r2SCAN meta-GGA gives Cs2Co2PtTe6 (space group P21/c) (temperature: 300) a largest principal value of the r2SCAN BTE lattice thermal conductivity tensor at 300 K of 1.16 W/mK, a κ$_L$ (avg., isotopically pure, 300 K, r2SCAN-BTE) of 0.85 W/mK, a four-phonon contribution to the total scattering rate of heat-carrying phonons at 300 K (BTE, r2SCAN) of 9.0 %, a Λ at κ$_{cum}$/κ$_L$ = 0.5 (r2SCAN phonon BTE, 300 K) of 9.5 nm, an aa component of the lattice thermal conductivity tensor at 300 K (BTE with r2SCAN force constants) of 0.45 W/mK and a phonon thermal conductivity along b at 300 K from r²SCAN Boltzmann transport calculations of 0.96 W/mK.

r2SCAN meta-GGA predicts that Al$_2$CTe (space group I-42d) has a largest principal value of the r2SCAN BTE lattice thermal conductivity tensor at 300 K of 22.65 W/mK.

r²SCAN+rVV10 gives PtSr$_2$As$_2$ (space group Cmc2$_1$) (temperature: 300) a largest principal value of the r2SCAN BTE lattice thermal conductivity tensor at 300 K of 4.94 W/mK, a κ$_L$ (avg., isotopically pure, 300 K, r2SCAN-BTE) of 3.00 W/mK, a four-phonon contribution to the total scattering rate of heat-carrying phonons at 300 K (BTE, r2SCAN) of 5.6 %, a Λ at κ$_{cum}$/κ$_L$ = 0.5 (r2SCAN phonon BTE, 300 K) of 24.2 nm, an aa component of the lattice thermal conductivity tensor at 300 K (BTE with r2SCAN force constants) of 4.94 W/mK and a phonon thermal conductivity along b at 300 K from r²SCAN Boltzmann transport calculations of 2.28 W/mK.

r2SCAN meta-GGA predicts that BaMg6Si2As2 (space group R-3m) (temperature: 300) has a largest principal value of the r2SCAN BTE lattice thermal conductivity tensor at 300 K of 5.47 W/mK, a κ$_L$ (avg., isotopically pure, 300 K, r2SCAN-BTE) of 4.78 W/mK, a four-phonon contribution to the total scattering rate of heat-carrying phonons at 300 K (BTE, r2SCAN) of 6.6 %, a Λ at κ$_{cum}$/κ$_L$ = 0.5 (r2SCAN phonon BTE, 300 K) of 21.8 nm, an aa component of the lattice thermal conductivity tensor at 300 K (BTE with r2SCAN force constants) of 5.47 W/mK and a phonon thermal conductivity along b at 300 K from r²SCAN Boltzmann transport calculations of 5.47 W/mK.

r²SCAN+rVV10 gives Te7S2 (space group C2) (temperature: 300) a largest principal value of the r2SCAN BTE lattice thermal conductivity tensor at 300 K of 1.03 W/mK, a κ$_L$ (avg., isotopically pure, 300 K, r2SCAN-BTE) of 0.71 W/mK, a four-phonon contribution to the total scattering rate of heat-carrying phonons at 300 K (BTE, r2SCAN) of 12.5 %, a Λ at κ$_{cum}$/κ$_L$ = 0.5 (r2SCAN phonon BTE, 300 K) of 12.8 nm, an aa component of the lattice thermal conductivity tensor at 300 K (BTE with r2SCAN force constants) of 0.77 W/mK and a phonon thermal conductivity along b at 300 K from r²SCAN Boltzmann transport calculations of 0.68 W/mK.

r2SCAN meta-GGA predicts that AcHO (space group Pnma) has a largest principal value of the r2SCAN BTE lattice thermal conductivity tensor at 300 K of 9.95 W/mK.

r²SCAN+rVV10 predicts that In2Al2SnTe4 (space group C2) (temperature: 300) has a largest principal value of the r2SCAN BTE lattice thermal conductivity tensor at 300 K of 4.32 W/mK, a κ$_L$ (avg., isotopically pure, 300 K, r2SCAN-BTE) of 3.74 W/mK, a four-phonon contribution to the total scattering rate of heat-carrying phonons at 300 K (BTE, r2SCAN) of 8.0 %, a Λ at κ$_{cum}$/κ$_L$ = 0.5 (r2SCAN phonon BTE, 300 K) of 137.5 nm, an aa component of the lattice thermal conductivity tensor at 300 K (BTE with r2SCAN force constants) of 4.08 W/mK and a phonon thermal conductivity along b at 300 K from r²SCAN Boltzmann transport calculations of 3.19 W/mK.

r²SCAN+rVV10 gives BeGa2GeN4 (space group I-42m) (temperature: 300) a largest principal value of the r2SCAN BTE lattice thermal conductivity tensor at 300 K of 88.38 W/mK, a κ$_L$ (avg., isotopically pure, 300 K, r2SCAN-BTE) of 93.98 W/mK, a four-phonon contribution to the total scattering rate of heat-carrying phonons at 300 K (BTE, r2SCAN) of 2.0 %, a Λ at κ$_{cum}$/κ$_L$ = 0.5 (r2SCAN phonon BTE, 300 K) of 214.4 nm, an aa component of the lattice thermal conductivity tensor at 300 K (BTE with r2SCAN force constants) of 77.83 W/mK and a phonon thermal conductivity along b at 300 K from r²SCAN Boltzmann transport calculations of 77.83 W/mK.

r2SCAN meta-GGA predicts that ordered Ge$_{0.5}$Si$_{0.5}$O$_2$ (space group Cmmm) (temperature: 300, grain: 20) has a largest principal value of the r2SCAN BTE lattice thermal conductivity tensor at 300 K of 67.64 W/mK, a κ$_L$ (avg., isotopically pure, 300 K, r2SCAN-BTE) of 54.84 W/mK, a four-phonon contribution to the total scattering rate of heat-carrying phonons at 300 K (BTE, r2SCAN) of 2.4 %, a Λ at κ$_{cum}$/κ$_L$ = 0.5 (r2SCAN phonon BTE, 300 K) of 63.7 nm, an aa component of the lattice thermal conductivity tensor at 300 K (BTE with r2SCAN force constants) of 40.58 W/mK and a phonon thermal conductivity along b at 300 K from r²SCAN Boltzmann transport calculations of 49.02 W/mK.

r²SCAN+rVV10 gives In$_2$AgCsTe$_4$ (space group C2/c) a largest principal value of the r2SCAN BTE lattice thermal conductivity tensor at 300 K of 0.43 W/mK.

r2SCAN meta-GGA gives orthorhombic ZnGeN2 (space group Pna21) (temperature: 300) a largest principal value of the r2SCAN BTE lattice thermal conductivity tensor at 300 K of 66.72 W/mK, a κ$_L$ (avg., isotopically pure, 300 K, r2SCAN-BTE) of 68.91 W/mK, a four-phonon contribution to the total scattering rate of heat-carrying phonons at 300 K (BTE, r2SCAN) of 3.5 %, a Λ at κ$_{cum}$/κ$_L$ = 0.5 (r2SCAN phonon BTE, 300 K) of 462.8 nm, an aa component of the lattice thermal conductivity tensor at 300 K (BTE with r2SCAN force constants) of 61.66 W/mK and a phonon thermal conductivity along b at 300 K from r²SCAN Boltzmann transport calculations of 63.24 W/mK.

r2SCAN meta-GGA gives 3R-copper indium oxide a largest principal value of the r2SCAN BTE lattice thermal conductivity tensor at 300 K of 37.50 W/mK.

r2SCAN meta-GGA predicts that Al$_{19}$Ga$_5$Fe$_7$ (space group Pm) has a largest principal value of the r2SCAN BTE lattice thermal conductivity tensor at 300 K of 1.28 W/mK.

r2SCAN meta-GGA predicts that GaScO$_3$ (space group R3m) (temperature: 300) has a largest principal value of the r2SCAN BTE lattice thermal conductivity tensor at 300 K of 15.10 W/mK, a κ$_L$ (avg., isotopically pure, 300 K, r2SCAN-BTE) of 13.95 W/mK, a four-phonon contribution to the total scattering rate of heat-carrying phonons at 300 K (BTE, r2SCAN) of 7.0 %, a Λ at κ$_{cum}$/κ$_L$ = 0.5 (r2SCAN phonon BTE, 300 K) of 50.1 nm, an aa component of the lattice thermal conductivity tensor at 300 K (BTE with r2SCAN force constants) of 15.10 W/mK and a phonon thermal conductivity along b at 300 K from r²SCAN Boltzmann transport calculations of 15.10 W/mK.

r2SCAN meta-GGA predicts that aluminum nitride has a largest principal value of the r2SCAN BTE lattice thermal conductivity tensor at 300 K of 349.49 W/mK.

r2SCAN meta-GGA gives Pt$_6$AsS$_{11}$ (space group P2/m) (temperature: 300) a largest principal value of the r2SCAN BTE lattice thermal conductivity tensor at 300 K of 87.37 W/mK, a κ$_L$ (avg., isotopically pure, 300 K, r2SCAN-BTE) of 43.45 W/mK, a four-phonon contribution to the total scattering rate of heat-carrying phonons at 300 K (BTE, r2SCAN) of 6.5 %, a Λ at κ$_{cum}$/κ$_L$ = 0.5 (r2SCAN phonon BTE, 300 K) of 167.5 nm, an aa component of the lattice thermal conductivity tensor at 300 K (BTE with r2SCAN force constants) of 31.84 W/mK and a phonon thermal conductivity along b at 300 K from r²SCAN Boltzmann transport calculations of 87.37 W/mK.

r2SCAN meta-GGA predicts that Na6Cd9TiSn2O18 (space group C2) (temperature: 300) has a largest principal value of the r2SCAN BTE lattice thermal conductivity tensor at 300 K of 2.14 W/mK, a κ$_L$ (avg., isotopically pure, 300 K, r2SCAN-BTE) of 1.84 W/mK, a four-phonon contribution to the total scattering rate of heat-carrying phonons at 300 K (BTE, r2SCAN) of 14.9 %, a Λ at κ$_{cum}$/κ$_L$ = 0.5 (r2SCAN phonon BTE, 300 K) of 12.3 nm, an aa component of the lattice thermal conductivity tensor at 300 K (BTE with r2SCAN force constants) of 2.13 W/mK and a phonon thermal conductivity along b at 300 K from r²SCAN Boltzmann transport calculations of 2.01 W/mK.

r2SCAN meta-GGA gives ScCdCuTl$_2$Te$_4$ (space group Cm) a largest principal value of the r2SCAN BTE lattice thermal conductivity tensor at 300 K of 0.57 W/mK, a κ$_L$ (avg., isotopically pure, 300 K, r2SCAN-BTE) of 0.40 W/mK, a four-phonon contribution to the total scattering rate of heat-carrying phonons at 300 K (BTE, r2SCAN) of 19.1 %, a Λ at κ$_{cum}$/κ$_L$ = 0.5 (r2SCAN phonon BTE, 300 K) of 13.9 nm, an aa component of the lattice thermal conductivity tensor at 300 K (BTE with r2SCAN force constants) of 0.27 W/mK and a phonon thermal conductivity along b at 300 K from r²SCAN Boltzmann transport calculations of 0.57 W/mK.

r²SCAN+rVV10 gives AlGaAuCuTe$_4$ (space group I-4) (temperature: 300) a largest principal value of the r2SCAN BTE lattice thermal conductivity tensor at 300 K of 1.83 W/mK, a κ$_L$ (avg., isotopically pure, 300 K, r2SCAN-BTE) of 1.65 W/mK, a four-phonon contribution to the total scattering rate of heat-carrying phonons at 300 K (BTE, r2SCAN) of 23.6 %, a Λ at κ$_{cum}$/κ$_L$ = 0.5 (r2SCAN phonon BTE, 300 K) of 38.0 nm, an aa component of the lattice thermal conductivity tensor at 300 K (BTE with r2SCAN force constants) of 1.83 W/mK and a phonon thermal conductivity along b at 300 K from r²SCAN Boltzmann transport calculations of 1.83 W/mK.

r2SCAN meta-GGA predicts that SnGe$_2$O$_6$ (space group P4$_2$/mnm) (temperature: 300) has a largest principal value of the r2SCAN BTE lattice thermal conductivity tensor at 300 K of 27.86 W/mK, a κ$_L$ (avg., isotopically pure, 300 K, r2SCAN-BTE) of 25.52 W/mK, a four-phonon contribution to the total scattering rate of heat-carrying phonons at 300 K (BTE, r2SCAN) of 2.5 %, a Λ at κ$_{cum}$/κ$_L$ = 0.5 (r2SCAN phonon BTE, 300 K) of 63.6 nm, an aa component of the lattice thermal conductivity tensor at 300 K (BTE with r2SCAN force constants) of 22.70 W/mK and a phonon thermal conductivity along b at 300 K from r²SCAN Boltzmann transport calculations of 22.70 W/mK.

r²SCAN+rVV10 gives Al$_2$CdSiN$_4$ (space group Pmn2$_1$) (temperature: 300) a largest principal value of the r2SCAN BTE lattice thermal conductivity tensor at 300 K of 61.42 W/mK, a κ$_L$ (avg., isotopically pure, 300 K, r2SCAN-BTE) of 55.72 W/mK, a four-phonon contribution to the total scattering rate of heat-carrying phonons at 300 K (BTE, r2SCAN) of 3.2 %, a Λ at κ$_{cum}$/κ$_L$ = 0.5 (r2SCAN phonon BTE, 300 K) of 801.6 nm, an aa component of the lattice thermal conductivity tensor at 300 K (BTE with r2SCAN force constants) of 54.74 W/mK and a phonon thermal conductivity along b at 300 K from r²SCAN Boltzmann transport calculations of 46.51 W/mK.

r²SCAN+rVV10 predicts that ordered InAs$_{0.25}$P$_{0.75}$ (space group Pmn2$_1$) has a largest principal value of the r2SCAN BTE lattice thermal conductivity tensor at 300 K of 38.59 W/mK.

r2SCAN meta-GGA predicts that Ti$_2$K$_2$Cs$_4$O$_7$ (space group P2$_1$/c) (temperature: 300) has a largest principal value of the r2SCAN BTE lattice thermal conductivity tensor at 300 K of 0.61 W/mK, a κ$_L$ (avg., isotopically pure, 300 K, r2SCAN-BTE) of 0.58 W/mK, a four-phonon contribution to the total scattering rate of heat-carrying phonons at 300 K (BTE, r2SCAN) of 17.9 %, a Λ at κ$_{cum}$/κ$_L$ = 0.5 (r2SCAN phonon BTE, 300 K) of 9.0 nm, an aa component of the lattice thermal conductivity tensor at 300 K (BTE with r2SCAN force constants) of 0.59 W/mK and a phonon thermal conductivity along b at 300 K from r²SCAN Boltzmann transport calculations of 0.61 W/mK.

r2SCAN meta-GGA predicts that InNaSb$_4$ (space group Pnma) (temperature: 300) has a largest principal value of the r2SCAN BTE lattice thermal conductivity tensor at 300 K of 1.27 W/mK, a κ$_L$ (avg., isotopically pure, 300 K, r2SCAN-BTE) of 0.62 W/mK, a four-phonon contribution to the total scattering rate of heat-carrying phonons at 300 K (BTE, r2SCAN) of 25.5 %, a Λ at κ$_{cum}$/κ$_L$ = 0.5 (r2SCAN phonon BTE, 300 K) of 9.1 nm, an aa component of the lattice thermal conductivity tensor at 300 K (BTE with r2SCAN force constants) of 0.30 W/mK and a phonon thermal conductivity along b at 300 K from r²SCAN Boltzmann transport calculations of 1.27 W/mK.

r2SCAN meta-GGA predicts that magnesium cobaltite (space group Fd-3m) (temperature: 300, grain: 2000) has a largest principal value of the r2SCAN BTE lattice thermal conductivity tensor at 300 K of 64.19 W/mK, a κ$_L$ (avg., isotopically pure, 300 K, r2SCAN-BTE) of 64.95 W/mK, a four-phonon contribution to the total scattering rate of heat-carrying phonons at 300 K (BTE, r2SCAN) of 2.1 %, a Λ at κ$_{cum}$/κ$_L$ = 0.5 (r2SCAN phonon BTE, 300 K) of 195.5 nm, an aa component of the lattice thermal conductivity tensor at 300 K (BTE with r2SCAN force constants) of 64.19 W/mK and a phonon thermal conductivity along b at 300 K from r²SCAN Boltzmann transport calculations of 64.19 W/mK.

r2SCAN meta-GGA gives ordered NaTa$_{0.5}$Nb$_{0.5}$O$_2$ (space group Pmma) a largest principal value of the r2SCAN BTE lattice thermal conductivity tensor at 300 K of 41.93 W/mK.

r2SCAN meta-GGA predicts that Pt$_2$BaS$_3$ (space group P4$_1$2$_1$2) (temperature: 300) has a largest principal value of the r2SCAN BTE lattice thermal conductivity tensor at 300 K of 1.55 W/mK, a κ$_L$ (avg., isotopically pure, 300 K, r2SCAN-BTE) of 1.52 W/mK, a four-phonon contribution to the total scattering rate of heat-carrying phonons at 300 K (BTE, r2SCAN) of 10.0 %, a Λ at κ$_{cum}$/κ$_L$ = 0.5 (r2SCAN phonon BTE, 300 K) of 8.0 nm, an aa component of the lattice thermal conductivity tensor at 300 K (BTE with r2SCAN force constants) of 1.55 W/mK and a phonon thermal conductivity along b at 300 K from r²SCAN Boltzmann transport calculations of 1.55 W/mK.

r²SCAN+rVV10 predicts that W2Si3As3S4 (space group P-6) (temperature: 300) has a largest principal value of the r2SCAN BTE lattice thermal conductivity tensor at 300 K of 92.83 W/mK, a κ$_L$ (avg., isotopically pure, 300 K, r2SCAN-BTE) of 66.27 W/mK, a four-phonon contribution to the total scattering rate of heat-carrying phonons at 300 K (BTE, r2SCAN) of 7.5 %, a Λ at κ$_{cum}$/κ$_L$ = 0.5 (r2SCAN phonon BTE, 300 K) of 225.5 nm, an aa component of the lattice thermal conductivity tensor at 300 K (BTE with r2SCAN force constants) of 92.83 W/mK and a phonon thermal conductivity along b at 300 K from r²SCAN Boltzmann transport calculations of 92.83 W/mK.

r2SCAN meta-GGA gives SnCdAgLiSe$_4$ (space group I-4) (temperature: 300) a largest principal value of the r2SCAN BTE lattice thermal conductivity tensor at 300 K of 1.66 W/mK, a κ$_L$ (avg., isotopically pure, 300 K, r2SCAN-BTE) of 1.49 W/mK, a 4ph share of heat-carrying phonon scattering at T = 300 K in r2SCAN of 31 %, a Λ at κ$_{cum}$/κ$_L$ = 0.5 (r2SCAN phonon BTE, 300 K) of 51.7 nm, an aa component of the lattice thermal conductivity tensor at 300 K (BTE with r2SCAN force constants) of 1.66 W/mK and a phonon thermal conductivity along b at 300 K from r²SCAN Boltzmann transport calculations of 1.66 W/mK.

r2SCAN meta-GGA predicts that Ge$_7$Se (space group P2/m) (temperature: 300) (remark: without scattering by electrons) has a largest principal value of the r2SCAN BTE lattice thermal conductivity tensor at 300 K of 18.07 W/mK, a κ$_L$ (avg., isotopically pure, 300 K, r2SCAN-BTE) of 12.01 W/mK, an aa component of the lattice thermal conductivity tensor at 300 K (BTE with r2SCAN force constants) of 10.19 W/mK, a phonon thermal conductivity along b at 300 K from r²SCAN Boltzmann transport calculations of 18.07 W/mK and a lattice thermal conductivity κ$_L$ in the c direction at 300 K from the phonon BTE with the r2SCAN functional of 4.74 W/mK.

r²SCAN+rVV10 gives InSbTe (space group Pnma) (temperature: 300) a largest principal value of the r2SCAN BTE lattice thermal conductivity tensor at 300 K of 6.03 W/mK, a κ$_L$ (avg., isotopically pure, 300 K, r2SCAN-BTE) of 3.12 W/mK, a four-phonon contribution to the total scattering rate of heat-carrying phonons at 300 K (BTE, r2SCAN) of 11.0 %, a Λ at κ$_{cum}$/κ$_L$ = 0.5 (r2SCAN phonon BTE, 300 K) of 41.3 nm, an aa component of the lattice thermal conductivity tensor at 300 K (BTE with r2SCAN force constants) of 2.49 W/mK and a phonon thermal conductivity along b at 300 K from r²SCAN Boltzmann transport calculations of 6.03 W/mK.

r²SCAN+rVV10 gives AlCdSbTe (space group R3m) a largest principal value of the r2SCAN BTE lattice thermal conductivity tensor at 300 K of 9.03 W/mK.